First-principles data

crystal; space group; theory; remark; energy relative to the composition-weighted average of Al4CO4 and Al4CS4 in their Cmc21 forms [meV/atom]
Al4CS2O2; Cmc21, #36; rMS-RPBEl; doubtful: the cell and its end members may not have kept one structure; 108.6
Al8C2S7O; Cm; DFT (PBEsol); doubtful: the cell and its end members may not have kept one structure; 69.09